First-principles data

crystal	space group	system	method	electron affinity χ [eV]
CsHgTlCl6	P312	(11-20) surface, 3.4 Å film	N12-SX	3.8
rhombohedral Bi2Se3 (bismuth selenide)	R-3c	(0001) surface, 9.7 Å slab	hybrid DFT (HSE06)	3.7